First-principles data

Crystal; Symmetry; Functional; Remark; Enthalpy of mixing ΔH_mix from the P4mm end members CsRbNa₂S₂ and CsRbK₂S₂ [meV/atom]
Cs₂Rb₂KNa₃S₄; Fmm2; HSE06; doubtful: it includes the strain energy of another functional's geometry; 14.59